DFT results

With r²SCAN+rVV10, we obtain for a gain peak (mostly the umbrella of CH3 bonded to Al and Hf) in the infrared difference spectrum (after less before, reacting groups only, field normal to the surface, 20 cm-1 line width) of the step O-H* + AlMe3 → O-AlMe2* + CH4 on hydroxylated monoclinic HfO$_{2}$($\bar{1}$11) slab carrying 2.3 bridging and 2.3 terminal OH groups per square nanometer (1.3 nm² per periodic cell) (remark: not checked against measurements; the product may have lower forms) an infrared intensity gained (per cell, as that of one line of the same height) of 2.2 km/mol.

Calculations on a gain peak (mostly the C-H stretch of CH bonded to two C and W) in the infrared difference spectrum (after less before, reacting groups only, field normal to the surface, 20 cm-1 line width) of the step aniline → NHPh* + H* (aniline dissociates at a bond to H) on bare W(110) (1.1 nm² cell) with r²SCAN+rVV10 (remark: not checked against measurements; the product may have lower forms) yield an infrared intensity gained (per cell, as that of one line of the same height) of 1.4 km/mol.

With r²SCAN+rVV10, we obtain for a gain peak (mostly the antisymmetric C-H stretch of CH2 bonded to C and Zn) in the infrared difference spectrum (after less before, reacting groups only, field normal to the surface, 20 cm-1 line width) of the step ZnEt2 → ZnEt* + Et* on uncovered (110) face of molybdenum (1.1 nm² per periodic cell) (remark: not checked against measurements; the product may have lower forms) an infrared intensity gained (per cell, as that of one line of the same height) of 11 km/mol.

Calculations on a gain peak (mostly the rock of CH3 bonded to N; the highest in wavenumber of 3 such) in the infrared difference spectrum (after less before, reacting groups only, field normal to the surface, 20 cm-1 line width) of the step C-H* + Hf(NMe2)4 → C-Hf(NMe2)3* + HNMe2 on diamond (111) face with all top-layer carbon atoms singly terminated by hydrogen (0.9 nm² per periodic cell) with r²SCAN+rVV10 (remark: not checked against measurements; the product may have lower forms) yield an infrared intensity gained (per cell, as that of one line of the same height) of 11 km/mol.

Calculations on a gain peak (mostly the O-H stretch of hydrogen-bonded OH bonded to Si; the higher in wavenumber of 2 such) in the infrared difference spectrum (after less before, reacting groups only, field normal to the surface, 20 cm-1 line width) of the step O-H* + SiMe3(OMe) → O-SiMe2(OMe)* + CH4 on a-SiO$_{2}$ surface at a coverage of 4.1 OH/nm² (1.5 nm² per periodic cell) with r²SCAN+rVV10 (remark: not checked against measurements; one small patch, and a learned potential made the glass; the product may have lower forms) yield an infrared intensity gained (per cell, as that of one line of the same height) of 12 km/mol.

Calculations on a gain peak (mostly the C-H stretch of CH3 bonded to N; the 2nd highest in wavenumber of 4 such) in the infrared difference spectrum (after less before, reacting groups only, field normal to the surface, 20 cm-1 line width) of the step Ta(NMe2)5 → Ta(NMe2)4* + NMe2* on bare Ru(0001) (1.0 nm² cell) with r²SCAN+rVV10 (remark: not checked against measurements; the product may have lower forms) yield an infrared intensity gained (per cell, as that of one line of the same height) of 19 km/mol.

Calculations on a gain peak (mostly the Si-H stretch of SiH3 bonded to C) in the infrared difference spectrum (after less before, reacting groups only, field normal to the surface, 20 cm-1 line width) of the step Si2H6(g) → SiH3* + SiH3* (at the two atoms of one dimer (bare Si and bare C)) on Si(001)-(2×1):H surface (termination intact outside the sites involved) (2.4 nm² per periodic cell) with r²SCAN+rVV10 (remark: not checked against measurements; the product may have lower forms) yield an infrared intensity gained (per cell, as that of one line of the same height) of 41 km/mol.

Calculations on a gain peak (mostly the scissor of NH2 bonded to Hf) in the infrared difference spectrum (after less before, reacting groups only, field normal to the surface, 20 cm-1 line width) of the step N-Hf(NH2)(NMe2)2* + NH3 → N-Hf(NH2)2(NMe2)* + HNMe2 (earlier: Hf(NMe2)4 binds at N-H and loses NMe2 as HNMe2, then NH3 replaces the grafted group's NMe2 with NH2, releasing HNMe2) on (0001)-oriented β-Si$_{3}$N$_{4}$ with 6.0 NH$_{2}$ and 6.0 NH surface species per nm² (1.5 nm² per periodic cell) with r²SCAN+rVV10 (remark: not checked against measurements; the product may have lower forms) yield an infrared intensity gained (per cell, as that of one line of the same height) of 13 km/mol.

Calculations on a gain peak (mostly the scissor of CH2 bonded to C and Zn) in the infrared difference spectrum (after less before, reacting groups only, field normal to the surface, 20 cm-1 line width) of the step O-SiMe3* + ZnEt2 → O-ZnEt* + SiMe3Et (earlier: SiMe3(NMe2) binds at O-H and loses NMe2 as HNMe2) on surface-hydroxylated α-Al$_{2}$O$_{3}$(0001) with bridge-bonded OH at an areal density of 15.3 nm⁻² (1.4 nm² per periodic cell) with r²SCAN+rVV10 (remark: not checked against measurements; the product may have lower forms) yield an infrared intensity gained (per cell, as that of one line of the same height) of 2.5 km/mol.